the reaction Ru(chd)(CO)3* → Ru(cyclo[CH2CHCHCHCHCH])(CO)3* + H* on Ru(10-15) precovered with 5.9 CO per nm² (1.69 nm² cell, chd: 1,3-cyclohexadiene) was studied in harmonic transition-state theory on rev-vdW-DF2 (remark: this method missed its lab check on clean surfaces' barriers; an adsorbate's ring lies on the surface, and has nearly left its metal; an adsorbed state may be short-lived; the barrier may be far too high, as the path may not begin at the reactant's lowest pose), where its log10(k_rev/s⁻¹) at 300 °C, per site at unit coverages equals -9.0.

Within optB86b-vdW on r²SCAN geometries, interstitial Si in Hf (P63/mmc) (remark: not checked against measurements) is found to have a dissolution energy of Si, referenced to bulk Si of 0.95 eV.

a single Au adatom on Re(0001) was studied in transition-state theory on r²SCAN+rVV10 (remark: this method missed its lab check on barriers), where its single-path hopping rate in the most favorable direction at 25 °C equals 1.7e+08 s⁻¹, its single-path hopping rate in the most favorable direction at 100 °C equals 1.1e+09 s⁻¹, its single-path hopping rate in the most favorable direction at 250 °C equals 8.4e+09 s⁻¹ and its single-path hopping rate in the most favorable direction at 400 °C equals 2.6e+10 s⁻¹.

The removal of one surface atom as SiBr(g) on bare 2×2-reconstructed Si(111) containing adatoms and rest atoms, following bromine adsorption to 5.2 × 10¹⁴ cm⁻² (surface unit cell of 1.53 nm²) was studied in HSE06//r²SCAN+rVV10 (remark: not checked against measurements; a rebuilt layer, which a real surface needn't reach; an upper bound), where its lowest-energy removal cost among the sites examined, any ligands taken off the surface equals 3.20 eV.

Within PBE0-D3(BJ)//ωB97X-D3(BJ), the gas-phase dissociation Hf(NiPr2)(OMe)3 → Hf(NiPr2)(OMe)2 + OCH3 (remark: not checked against measurements) is found to have an energy required to break the bond at T = 0 K of 4.93 eV.

Within LAK on r²SCAN geometries, a Zn atom (bonded to 4 O at 1.88 to 2.03 Å) in amorphous In-Zn oxide (In:Zn = 1:5) (defect-free, quenched sample 3) (remark: such values missed their lab check; a learned potential made the glass) is found to have a ⁶⁷Zn C_Q of 34.4 MHz.

Within HSE06, the hafnium–chlorine complex (HfZr–ClO) in m-zirconium oxide (charge 0, spin 1/2, on the O site with 3 Zr at a mean 2.09 Å, about C1 symmetry, nucleus: Zr with 7 O at 2.03 to 2.32 Å, 4.02 Å from the atom with the most spin) (remark: hardly checked against measurements for such a metal; the orbital term is left out, and may be large; the isotropic part lacks core polarization) is found to have an axial hyperfine parameter b of ⁹¹Zr (defined by A∥ = a + 2b) of 0.81 MHz.

Within ωB97M-V//r²SCAN+rVV10, the reaction O-AlMe2* + H2O → O-AlMe(OH)* + CH4 (co-reactant's ligand exchange; following O-H* + AlMe3 → O-AlMe2* + CH4; the grafted Al is bonded to one O and one OH of the surface) on amorphous HfO2 with 6.7 OH per nm² (1.19 nm² cell) (remark: not checked against measurements; one patch of a glass that a learned potential made; other bonds change too) is found to have a reaction energy from separated reactants to separated products of -0.80 eV, a reaction energy from separated reactants to adsorbed products, before desorption of -1.01 eV and a desorption energy of the gaseous product of 0.21 eV.